DFT results

Q: What does r2SCAN meta-GGA give for N on Si's site at the Lomer edge dislocation in Si (Fd-3m) (Burgers vector 1/2⟨110⟩, line along ⟨110⟩, glide plane (001), core structure: 5/7 ring, one defect per 15.4 Å of line) (remark: this method missed its lab check; the crystal between the cell's cores is strongly sheared)?
A: The dislocation binding energy with the Fermi level at the middle of the band gap, positive if attractive, defect charge 0 in the bulk and +1 at the dislocation core is 2.24 eV and the Eb to the dislocation (q = +1, Eb > 0 attractive) is 2.49 eV.